First-principles data

* monoclinic HfO2 (space group P21/c, monoclinic), (C_O–Ta_Hf) defect complex, charge +2, spin 1/2, on the O site with 3 Hf at a mean 2.08 Å, about C1 symmetry, nucleus: Hf with 7 O at 2.03 to 2.24 Å, 3.11 Å from the atom with the most spin: r2SCAN on HSE06 geometries (remark: hardly checked against measurements for such a metal; the isotropic part lacks core polarization) Hf-177 isotropic HFCC 27.7 MHz, ¹⁷⁷Hf dipolar HFC A_dip (A∥ = A_iso + 2A_dip) 1.81 MHz